[DFT (LDA)] YH2S2Cl in P21/m: conduction-band effective mass = 0.82 m_0
[DFT (PBEsol)] In5GaP6 in P3m1: conduction-band effective mass = 0.07 m_0
[DFT (PBEsol)] rhombohedral AlScBi2O6 in R-3, no. 148: conduction-band effective mass = 0.52 m_0
[mBJ] HfSn2GeO8 in Cmm2: conduction-band effective mass = 0.35 m_0
[DFT (r2SCAN)] rhombohedral Zn4Se3Te in R3m, no. 160: conduction-band effective mass = 0.12 m_0
[LDA (VWN)] Sr4H5F3 in P-43m: conduction-band effective mass = 1.09 m_0
[DFT (r2SCAN)] triclinic B6As3PSb2 in P1, no. 1: conduction-band effective mass = 0.29 m_0
[DFT (LDA)] trigonal MgHgS2 in P3m1, no. 156: conduction-band effective mass = 0.11 m_0
[r2SCAN+rVV10] monoclinic Co2SbAsSe2 in P21, no. 4: conduction-band effective mass = 1.60 m_0
[DFT (r2SCAN)] rhombohedral Zn3CdS3Se in R3m, no. 160: conduction-band effective mass = 0.17 m_0
[r2SCAN+D3(BJ)] AgAlGeSe4 in I-4: conduction-band effective mass = 0.22 m_0
[DFT (r2SCAN)] Mg4ZnS4Se in R3m: conduction-band effective mass = 0.22 m_0